Computed values

When Ar bound to the N vacancy in NTi<sub>2</sub> (No. 136) is calculated with r2SCAN (remark: not checked against measurements), the log10 of the vacancy concentration per host atom required to trap 50% of the Ar at 100 °C is -14.6, the log10 of the vacancy concentration per host atom required to trap 50% of the Ar at 400 °C is -8.0 and the log10 of the vacancy concentration per host atom required to trap 50% of the Ar at 800 °C is -4.8.